Simulation summary

Compound & Symmetry & Theory & Result \\
\hline
tetragonal Sr$_{6}$(BP$_{4}$O$_{16}$)(PO$_{4}$) & I$\bar{4}$c2 & r²SCAN & electron band mass 0.58 m_e \\
AsIO5 & Cc & r²SCAN & electron effective mass at 2° from [10$\bar{1}$] 0.40 m_e; electron effective mass m$_{e}$* along the b direction 0.94 m_e; electron effective mass at 4° from [101] 2.5 m_e \\
Ba12InC18H4 & C2/m & r²SCAN+rVV10 & nearest-neighbour C–C distance 1.31 Å; closest Ba–C contact distance 2.79 Å; closest Ba–H contact distance 2.96 Å; closest Ba–In contact distance 4.11 Å \\
tetragonal PtAuZn$_{2}$ & P4/mmm & r²SCAN & G-modulus 34.5 GPa; E-modulus 96.4 GPa; negative ratio of transverse to axial strain 0.40; density ρ 14.5 g/cc; bulk modulus B 158 GPa; universal anisotropy index A^U 1.0 \\
orthorhombic Ti$_{6}$Fe$_{5}$Zn & Immm & r²SCAN + spin-orbit coupling & magnetocrystalline anisotropy constant 0.016 MJ/m³; magnetocrystalline energy 0.0033 meV per magnetic atom; spin magnetisation 0.10 T \\
AgMn5Br12 & C2/m & r²SCAN+U+rVV10 shifted to the HSE06 gap & calculated offset of the absorption onset above the band gap 0.06 eV; direct absorption onset at α = 10 μm⁻¹ 0.92 eV; direct optical absorption coefficient α at λ = 589 nm 4.4 per μm; η$_{max}$ of an ideal 0.5 μm thick solar cell (direct transitions only) 22.7 % \\
UGeMoO6 & P42nm & r²SCAN+U & closest Ge–O contact distance 1.91 Å; closest Mo–O contact distance 2.12 Å; closest U–O contact distance 2.15 Å \\
orthorhombic Nb$_{2}$RuIr$_{5}$ & Pbam & r²SCAN & resistivity–mean free path product along the worst axis 12.5 ×10⁻¹⁶ Ω m² \\